{"formula": "the reaction AlH(CH3)2* → AlH(CH3)* + CH3* on Al-terminated RuAl(100) precovered with 1.9 tmm per nm²", "case": "1.07 nm² cell, tmm: trimethylenemethane", "xc": "r2SCAN+rVV10//rev-vdW-DF2", "remark": "this method puts whole depositions too far uphill", "reaction energy (each species adsorbed separately) [eV]": 0.47}